We ran harmonic transition-state theory on RPBE//rev-vdW-DF2 on the reaction cyclo[CCCH2CH2CCCH2CH]* → cyclo[CCCH2CH2CCCHCH]* + H* on Ru(0001) and found that its log10(kf/s⁻¹) at 200 °C is 6.4, its log10(kf/s⁻¹) at 300 °C is 7.6, its log10(kf/s⁻¹) at 400 °C is 8.5 and its lg(k_rev/s⁻¹) at 300 °C, site-normalised, unit coverages is 4.3.